First-principles data

formula; space group; functional; result
Mo1 Se5 Ti1 V1; P-1, #2; r2SCAN+rVV10; "calculated density 6.04 g cm⁻³; energy relative to competing phases 41 meV/atom; cohesion energy 4.68 eV per atom; D(E_F) 0.23 per eV per atom"
O7 P3; Pnma, #62; r2SCAN+rVV10; compression modulus 42 GPa